Computed values

## a-SiO₂ with an OH site density of 4.1 sites/nm², reaction O-H* + Hf(MeCp)2Me(OMe) → O-Hf(MeCp)2(OMe)* + CH4 (Hf(MeCp)2Me(OMe) = methoxo(methyl)bis(methylcyclopentadienyl)hafnium) at a full inhibitor layer of butylphosphonic acid (bound by BuPO3H2 + OH* → PC4H10O3* + H2O; 3.4 per nm²), less one molecule per cell,, surface cell area 1.45 nm², p = 10 Pa
transition-state theory on rev-vdW-DF2//r2SCAN+rVV10 results
remark: not checked against measurements; a spectator ligand has slipped on or left its metal; one patch of a glass that a learned potential made; the slab has a lower form; with estimated vibrations
log10(k/s⁻¹) from the adsorbed state at 250 °C: -1.9

## clean (110) facet of Mo, reaction Ru(tmm)(CO)3 → C7H5O3Ru* + H* (by C-H scission; Ru(tmm)(CO)3 = tricarbonyl(trimethylenemethane)ruthenium) at a full inhibitor layer of aniline (bound by aniline → C6H6N* + ½ H2; 2.6 per nm²), surface cell area 1.54 nm², p = 10 Pa
transition-state theory on optB88-vdW//r2SCAN+rVV10 results
remark: not checked against measurements; the inhibitors move aside, over an unknown barrier; with estimated vibrations
log10(k/s⁻¹) from the adsorbed state at 250 °C: -12.7

## a-HfO₂ with an OH site density of 6.7 sites/nm², reaction Hf(NEtMe)4 → HfC12H32N4(H)* (in which the surface's O-H bond parts, with what it took from the surface in brackets; Hf(NEtMe)4 = tetrakis(ethylmethylamido)hafnium) at a full inhibitor layer of (dimethylamino)trimethylsilane (bound by SiMe3(NMe2) + H* → SiC3H9* + C2H7N; 2.5 per nm²), less one molecule per cell,, surface cell area 1.19 nm², p = 10 Pa
transition-state theory on ωB97M-V//r2SCAN+rVV10 results
remark: not checked against measurements; crowded by its periodic images; one patch of a glass that a learned potential made; with estimated vibrations
log10(k/s⁻¹) from the adsorbed state at 250 °C: 1.3

## bare Ru(0001), reaction Ti(NMe2)4 → C8H23N4Ti* + H* (by C-H scission; Ti(NMe2)4 = tetrakis(dimethylamido)titanium) at a full inhibitor layer of acetylacetone (enol) (bound by Hacac → C5H7O2* + ½ H2; 2.5 per nm²), 1.57 nm² cell, gas at 10 Pa
transition-state theory on rev-vdW-DF2//r2SCAN+rVV10 results
remark: not checked against measurements; the inhibitors move aside, over an unknown barrier; with estimated vibrations
log10(k/s⁻¹) from the adsorbed state at 250 °C: -5.7

## a-Al₂O₃ with an OH site density of 7.2 sites/nm², reaction SiHCl3 → SiHCl2* + Cl*, surface cell area 1.11 nm², p = 10 Pa
transition-state theory on HSE06-D3(BJ)//r2SCAN+rVV10 results
remark: r2SCAN+rVV10 missed its lab check on sticking probabilities; includes a surface proton's move; one patch of a glass that a learned potential made; other bonds change too; the slab has a lower form; with estimated vibrations
log10(k/s⁻¹) from the adsorbed state at 250 °C: 10.7

## non-crystalline Si₃N₄ with 4.3 surface NH₂ and 4.3 surface NH per square nanometer, reaction N-H* + RuCpEt(CO)2 → N-RuEt(CO)2* + CpH (RuCpEt(CO)2 = dicarbonyl(cyclopentadienyl)(ethyl)ruthenium) at a full inhibitor layer of acetic acid (bound by AcOH + NH2* → C2H3O2* + NH3; 4.3 per nm²), surface cell area 1.16 nm², p = 10 Pa
transition-state theory on ωB97M-V//r2SCAN+rVV10 results
remark: not checked against measurements; its edge-sharing tetrahedra may be unusually reactive; one patch of a glass that a learned potential made; the slab has a lower form; with estimated vibrations
log10(k/s⁻¹) from the adsorbed state at 250 °C: -17.5

## clean (110) facet of W, reaction [S]* + AlMe2(OiPr) → Me* + [S]AlMe(OiPr)* (AlMe2(OiPr) = isopropoxodimethylaluminium) at a full inhibitor layer of butanethiol (bound by BuSH → C4H9* + S* + ½ H2; 2.7 per nm²), surface cell area 1.48 nm², p = 10 Pa
transition-state theory on optB88-vdW//r2SCAN+rVV10 results
remark: not checked against measurements; an unconfirmed saddle; with estimated vibrations
log10(k/s⁻¹) from the adsorbed state at 250 °C: 4.5

## H/Si₀.₅Ge₀.₅(100)-(2×1) (two H per dimer, one on each atom), reaction Ge-H* + Si2H6 → Ge-SiH2(SiH3)* + H2, surface cell area 1.22 nm², p = 10 Pa
transition-state theory on HSE06-D3(BJ)//r2SCAN+rVV10 results
remark: r2SCAN+rVV10 missed its lab check on sticking probabilities; one random arrangement of the alloy
log10(k/s⁻¹) from the adsorbed state at 250 °C: -6.4